DFT results

Calculations on Ba$_5$Al$_9$ (R$\bar{3}$m) with r2SCAN yield an atomic volume of 28.0 Å^3/atom.